DFT results

Formula  Theory  Remark  Thermal conductivity (Allen-Feldman, 100 K) [W/m-K]  Thermal conductivity (Allen-Feldman, 150 K) [W/m-K]  Thermal conductivity (Allen-Feldman, 200 K) [W/m-K]  Thermal conductivity (Allen-Feldman, 250 K) [W/m-K]  Thermal conductivity (Allen-Feldman, 400 K) [W/m-K]  Thermal conductivity (Allen-Feldman, 500 K) [W/m-K]
amorphous Al50Y50 oxide  r2SCAN+rVV10  a learned potential made the glass; this method failed its lab check; its conductivities tend to be low  0.450  0.640  0.777  0.873  1.03  1.08